Calculated properties

- monoclinic Ca$_3$V$_2$O$_8$ (tricalcium divanadate) (C2/m), Zr-for-vanadium substitution, substituted fraction x = 1/8: r2SCAN+D3(BJ)-ATM M$_{tot}$ per cell 1 Bohr magnetons, largest single-site spin moment (m$_{max}$) 0.676 Bohr magnetons
- tetragonal MgYGe (I4/mmm), Sb-for-Ge substitution, substituted fraction x = 1/10: TM (remark: doubtful: it includes the strain energy of another functional's geometry) substitutional energy -0.37 eV
- tetragonal Sr$_3$HfNb$_2$O$_9$ (P4/mmm), neutral Sr vacancy (site 2 of 2), supercell of 30 atoms: r2SCAN+SOC DOS within ~0.4 eV of E$_F$ 0.172 states/eV per atom
- Ca2RuH6 (Fm-3m), (111) surface, 4.1 Å film: DFT-r2SCAN EA 0.90 eV
- tetragonal Sc$_5$Ag$_4$Al (P4/mmm), (110) facet, 9.6 Å slab: WC (remark: doubtful: it includes the strain energy of another functional's geometry) E$_{surf}$ 1.32 J/m^2
- monoclinic SrSbO$_2$Cl (P2$_1$/m), (010) facet, 6.2 Å slab: DFT-HSE06 theoretical electronic band gap 4.52 eV
- V4Al5 (I4/mmm), Mn substituting for V, 1 in 12: DFT-PBEsol substitutional energy 0.34 eV
- monoclinic Ga$_2$Al$_8$P$_4$SbAs$_5$ (C2): DFT-HSE06 density ρ 3.627 g/cm3, mean NN distance 2.420 Å, cell length a 5.629 Å, lattice parameter b 28.19 Å, unit-cell edge length c 5.628 Å, conventional unit cell angle β 89.99 deg